trisilylamine adsorbed on bare Si(100), with buckled dimers (p(2×2)) (coverage 0.85 per nm², reacted: split into Si3NH8 (on Si) and H (on Si), 1 Si-H bond opened) was studied in rev-vdW-DF2//r2SCAN+rVV10 (remark: the same calculation in r2SCAN+rVV10 missed its lab check; other products may be lower), where its reactive adsorption energy from the gas (negative if exothermic) equals -2.52 eV.

Within rev-vdW-DF2//r2SCAN+rVV10, the reaction 1/2 Cl2(g) → Cl(surface) on initially clean Al(100) after adsorption of 12.6 Cl atoms per nm² (1.27 nm² cell) (remark: r2SCAN+rVV10 missed its lab check; a rebuilt layer, which a real surface needn't reach) is found to have a ΔEr averaged over coverage from 0 to this value of -2.23 eV and an average reaction energy from 9.4 per nm² to this coverage of -2.23 eV.

Within r2SCAN on HSE06 geometries, a complex of a N substitutional on O and interstitial F (N_O–F_i) in quartz (O2Si) (P3221) (charge -1, spin 1/2, about C1 symmetry, nucleus: O with 2 Si at 1.60 to 1.63 Å, 2.74 Å from the atom with the most spin) is found to have a ¹⁷O nuclear quadrupole coupling e²Qq/h of -5.02 MHz and a net spin within the atom's Voronoi cell of 0.008 electrons.

the gas-phase ion-pair formation e⁻ + CF3CHFCF3 → CF3CHFCF2⁺ + F⁻ + e⁻ (parent molecule: 1,1,1,2,3,3,3-heptafluoropropane) was studied in r2SCAN-D4//ωB97X-D3(BJ) (remark: not checked against measurements), where its thermochemical threshold at 0 K equals 10.57 eV.

the transition state of the gas-phase protolysis Ru(CH3)Cp(CO)2 + HCl → RuCpCl(CO)2 + CH4 (singlet path, step 1 of 2) was studied in ωB97X-D3(BJ), where its imaginary frequency magnitude equals 1097 cm^-1, its length of the additional Ru-H bond between the two reactants equals 2.03 Å, its Mayer bond order (MBO) of the additional Ru–H bond linking the reactants equals 0.15 and its Hirshfeld charge of the first reactant fragment equals 0.42 e.

The reaction O-H* + Ti(NMe2)4 → O-Ti(NMe2)3* + HNMe2 (Ti(NMe2)4 = tetrakis(dimethylamido)titanium) at a full inhibitor layer of aniline (bound by aniline + OH* → C6H6N* + H2O; 2.7 per nm²) on amorphous TiO2 surface with an OH density of 4.1 nm⁻² (1.46 nm² cell) was studied in r2SCAN+rVV10 (remark: one patch of a glass that a learned potential made), where its partial charge of the reacting O atom at the transition state from Bader analysis equals -1.17 e, its partial charge of the reacting H atom at the transition state from Bader analysis equals 0.57 e, its partial charge of the reacting Ti atom at the transition state from Bader analysis equals 2.14 e and its partial charge of the reacting N atom at the transition state from Bader analysis equals -1.20 e.

the aqueous cleavage of the Si-Si bond of Si(SiH3)(CH3)(OH)-SiH3 (a cluster model of silicon with carbon) by HF2⁻ (3 further explicit waters, etchant at 1 mol/L, associative path) was studied in LC-ωPBE-D3(BJ)/SMD//B3LYP-D4 (remark: this method missed its lab check), where its effective activation Gibbs energy at 25 °C (maximum rise above the lowest preceding minimum, reactants included) equals 87.0 kJ mol⁻¹ and its log10(k_Eyring/s⁻¹) per bond at 25 °C with 1 mol/L etchant equals -2.5.

NiSiZr (Pnma) (r2SCAN structure, axes b < a < c) was studied in LAK, where its average Fermi velocity equals 2.85 ×10⁵ m/s.